Calculated properties

When an In3Al2N2P3(100) slab in Imm2, No. 44 (7.5 Å film) is calculated with vdW-DF2, the electron affinity is 4.5 eV.
When the (11-20) surface of SrSn2As2 in R-3m (4.2 Å film) is calculated with DFT (r2SCAN), the electron affinity is 3.6 eV.
When a 2D slab of MoSSe in R3m, No. 160 (2 layers) is calculated with MS1 (remark: doubtful), the electron affinity is 3.6 eV.
When the (001) surface of Sr2La2O5 in Cmce (10.2 Å film) is calculated with DFT (r2SCAN), the electron affinity is 1.0 eV.
We ran DFT (r2SCAN) on neutral v_F (next to 1 Ni) in a sheet of NiBi2F8 (33-atom cell) (remark: doubtful) and found that its electron affinity is 4.8 eV.
When a BaGaGeH(11-20) slab in P3m1, No. 156 (6.5 Å film) is calculated with DFT (LDA), the electron affinity is 3.6 eV.
When an α-cristobalite GeO2(101) slab (4.1 Å film) is calculated with DFT-PBEsol, the electron affinity is 4.8 eV.
When the (010) surface of CaBi2O4 in Fdd2 (6.0 Å film) is calculated with SOGGA, the electron affinity is 2.8 eV.
When a Ba2InO3Br(100) slab in P4/nmm, No. 129 (6.4 Å film) is calculated with hybrid DFT (HSE06), the electron affinity is 2.7 eV.
We ran DFT-PBEsol on a PbTe2(001) slab in Pnnm, No. 58 (9.5 Å film) and found that its electron affinity is 4.0 eV.
We ran HISS on a Pb3S2Te(010) slab in C2/c, No. 15 (13.0 Å film) and found that its electron affinity is 3.6 eV.
We ran DFT (LDA) on the (100) surface of Ga2AlAs3 in C2 (18.0 Å film) and found that its electron affinity is 4.4 eV.
When a SrYAuSe3(010) slab in P21/m, No. 11 (6.1 Å film) is calculated with DFT (r2SCAN), the electron affinity is 3.3 eV.
When a 2D slab of Hf2Zr2S7Se in Cm, No. 8 (2 layers) is calculated with v2-sregTM, the electron affinity is 5.3 eV.
When a (11-20) slab of HgZn2S3 (about 8 Å thick (on the ordered crystal's own axes), with Te for the outermost S) is calculated with DFT (r2SCAN), the electron affinity is 3.8 eV.
When a (11-20) slab of Rb2YScS4 (about 8 Å thick) is calculated with hybrid DFT (HSE06), the electron affinity is 1.8 eV.